Calculated properties

With r2SCAN meta-GGA, we obtain for ZnCd₃Te₄ (space group No. 1) (remark: doubtful: it includes the strain energy of another functional's geometry) an excess enthalpy over a mechanical mixture of I4/m ZnTe and I4/m CdTe of 6.919 meV/atom. Calculations on Zn₃Cd₅Te₈ (space group No. 1) with HSE06 hybrid DFT (remark: doubtful: it includes the strain energy of another functional's geometry) yield an excess enthalpy over a mechanical mixture of I4/m ZnTe and I4/m CdTe of 9.785 meV/atom.